First-principles data

When CuH10As4O16 (P-1) is calculated with r2SCAN+U+rVV10, the mean atoms-in-molecules (AIM) basin volume for Cu is 9.5 Å3, the mean atoms-in-molecules (AIM) basin volume for H is 1.5 Å3, the mean atoms-in-molecules (AIM) basin volume for As is 7.6 Å3 and the mean atoms-in-molecules (AIM) basin volume for O is 15.8 Å3.
When CaBi$_2$NiO$_6$ (P2$_1$/c, #14) is calculated with r2SCAN+U, the mean atoms-in-molecules (AIM) basin volume for Ca is 11.4 Å3, the mean atoms-in-molecules (AIM) basin volume for Bi is 18.2 Å3, the mean atoms-in-molecules (AIM) basin volume for Ni is 6.7 Å3 and the mean atoms-in-molecules (AIM) basin volume for O is 12.6 Å3.